A hydrogen interstitial (H_i) in c-boron nitride was studied in hybrid DFT (HSE06), where its (+1/0) defect level above the top of the valence band equals 3.92 eV, its (+1/0) defect level below the bottom of the conduction band equals 1.87 eV, its (0/-1) defect level above the top of the valence band equals 3.96 eV and its (0/-1) defect level below the bottom of the conduction band equals 1.83 eV.